Calculated properties

rev-vdW-DF2//r2SCAN+rVV10 predicts that the reaction O-H* + HfCl4 → O-HfCl3* + HCl at a full inhibitor layer of tris(dimethylamino)(methyl)silane (bound by SiMe(NMe2)3 + H* → SiC5H15N2* + C2H7N; 1.4 per nm²), less one molecule per cell, on a-SiO2 (4.1 OH/nm²) (1.45 nm² cell) (remark: not checked against measurements; one patch of a glass that a learned potential made; the slab has a lower form) has a transition-state energy relative to the separated reactants of -0.60 eV, an activation energy from the adsorbed state of 0.59 eV, a transition-state destabilization by the inhibitor (positive if raised), inhibited minus uninhibited surface at their respective best sites of -0.13 eV, a reaction energy from the separated reactants to the adsorbed products of -0.94 eV and an overall energy change of reaction from isolated reactants to isolated products of -0.53 eV.
optB88-vdW//r2SCAN+rVV10 gives the reaction Ru(EtCp)(NC4H4) → C11H12NRu* + H* (by C-H scission; Ru(EtCp)(NC4H4) = (ethylcyclopentadienyl)(pyrrolyl)ruthenium) at a full inhibitor layer of acetylacetone (enol) (bound by Hacac → C5H7O2* + ½ H2; 2.5 per nm²) on bare Ru(0001) (1.57 nm² cell) (remark: not checked against measurements; a spectator ligand has slipped on or left its metal; an unconfirmed saddle; other bonds change too; the inhibitors move aside, over an unknown barrier; the top may be a constrained point on the way into the layer) a transition-state energy relative to the separated reactants of 1.04 eV, an activation energy from the adsorbed state of 2.16 eV and a transition-state destabilization by the inhibitor (positive if raised), inhibited minus uninhibited surface at their respective best sites of 3.97 eV.